DFT results

Formula  Symmetry  Functional  Result
orthorhombic YPdGa  Pnma  r2SCAN  average net Bader charge per Y atom 1.70 e; average net Bader charge per Pd atom -1.39 e; average net Bader charge per Ga atom -0.31 e
monoclinic TiSnTe₆  C2/m  r²SCAN+rVV10  Pugh's ductility index (B/G) 1.68; longitudinal sound velocity 2.66 km s⁻¹; transverse sound velocity 1.53 km s⁻¹; Debye-averaged speed of sound 1.70 km s⁻¹; Debye temperature (ΘD) 161 K; glass limit of κ_lat 0.32 W m⁻¹ K⁻¹
Ba3Zr2VO9  C2/m  r²SCAN+U  Pugh's ductility index (B/G) 1.59; longitudinal sound velocity 6.88 km s⁻¹; transverse sound velocity 4.03 km s⁻¹; Debye-averaged speed of sound 4.46 km s⁻¹; Debye temperature (ΘD) 552 K; glass limit of κ_lat 1.4 W m⁻¹ K⁻¹
alpha-niobyl phosphate  -  r2SCAN  minimum P–O interatomic distance 1.53 Å; minimum Nb–O interatomic distance 1.76 Å
hexagonal Y₃Mg₃PtCuZn  P-6  r2SCAN  elastic stiffness constant C11 92.3 GPa; elastic stiffness constant C12 42.7 GPa; elastic stiffness constant C13 60.1 GPa; elastic stiffness constant C33 91.8 GPa; elastic stiffness constant C44 43.2 GPa
cubic Tb₃Au₃Sb₄  I-43d  r2SCAN  average net Bader charge per Tb atom 1.70 e; average net Bader charge per Au atom -1.15 e; average net Bader charge per Sb atom -0.41 e
orthorhombic Ag₂Au₄Sn  Cmmm  r2SCAN  intensity reflection coefficient at 450 nm 61 %; intensity reflection coefficient at 550 nm 74 %; intensity reflection coefficient at 633 nm 78 %; intensity reflection coefficient at 650 nm 79 %
Sc3Ru2RhGa3  P-62m  r2SCAN  intensity reflection coefficient at 450 nm 52 %; intensity reflection coefficient at 550 nm 49 %; intensity reflection coefficient at 633 nm 48 %; intensity reflection coefficient at 650 nm 50 %